Computed values

MgZnO2 (Pmc21) with Nb on 12.5% of the Zn sites (2.6×10²¹ cm⁻³), ordered alloy, periodic array of neutral dopants, at the undoped r2SCAN lattice, site symmetry m, no spin-orbit coupling by r2SCAN meta-GGA (remark: not checked against measurements; the host is distorted throughout the cell; another form is close in energy, and other methods may prefer it) => calculated band-centre energy of the second-lowest majority-spin gap-state band, referenced to the VBM 3.30 eV, calculated bottom of the second majority-spin impurity band from the bottom of the gap, above the valence-band edge 3.27 eV, calculated maximum energy of the second-lowest majority-spin in-gap impurity band above the VBM 3.33 eV, filling of the second-lowest spin-majority impurity band within the gap 100 %, share on Nb of the second-lowest majority-spin impurity band in the gap 80 %, percentage of the second-lowest-energy majority-spin dopant-induced gap band residing on atoms next to niobium 12 %
Be-doped 4H-SiC (P6₃mc, 1.3×10²¹ cm⁻³, 2.78% of C sites substituted), neutral dopant in a periodic supercell, quasi-cubic site with 4 Si neighbors, undoped r2SCAN lattice parameters, 3m site symmetry, without SOC by r2SCAN meta-GGA (remark: not checked against measurements; another form is close in energy, and other methods may prefer it; the valence band edge is ill-defined) => calculated band-centre energy of the second-lowest majority-spin gap-state band, referenced to the VBM 0.60 eV, calculated bottom of the second majority-spin impurity band from the bottom of the gap, above the valence-band edge 0.30 eV, calculated maximum energy of the second-lowest majority-spin in-gap impurity band above the VBM 0.83 eV, filling of the second-lowest spin-majority impurity band within the gap 100 %, share on Be of the second-lowest majority-spin impurity band in the gap 25 %, percentage of the second-lowest-energy majority-spin dopant-induced gap band residing on atoms next to beryllium 26 %